First-principles data

Calculations on NpNi2Si2 [I4/mmm] with HSE12 (remark: not the ground state) yield a DOS within ~0.2 eV of EF of 0.406 states/eV per atom, a degree of spin polarisation around EF of -30.95 % and a max. atomic spin moment ms of 3.087 μ_B.